DFT results

crystal, space group, theory, calculated E_gap [eV]
OsGa2, "Fddd, no. 70", r2SCAN, 0.9
Ba3ZrNb5O12, P4/nmm, HSE06, 0.0
C6H14CuN4O12, "P-1, no. 2", HSE06, 4.3
MgCo4P2, "P42/mnm, no. 136", r2SCAN, 0.0